Calculated properties

When neutral antisite Sb on the Mg sublattice in KMg4Sb3 (space group P4/mmm) (32-atom cell, chemical potentials of the pure elements) is calculated with LDA (remark: doubtful: it includes the strain energy of another functional's geometry), the E_f is 1.7 eV. We ran SG4 on neutral antisite S on the Se sublattice (site 2 of 2) in Hg4S3Se (space group P3m1) (48-atom cell, chemical potentials of the pure elements) (remark: doubtful: it includes the strain energy of another functional's geometry) and found that its E_f is 0.0 eV. We ran HSE06 on Ba2OHI (space group C2/m) and found that its calculated minimum vertical band gap is 4.594 eV. When undoped Gd2SiO5 (monoclinic, P21/c) is measured, the band gap is 5.95 eV (single crystal). When a Ga-for-Si substitution in X1-gadolinium oxyorthosilicate (substituted fraction x = 1/4) is calculated with HSE06, the calculated largest gap near EF is 4.418 eV, the calculated HOMO-LUMO gap is 1.528 eV, the total magnetic moment per cell is 55 μB and the maximum site-projected spin moment is 6.944 μB.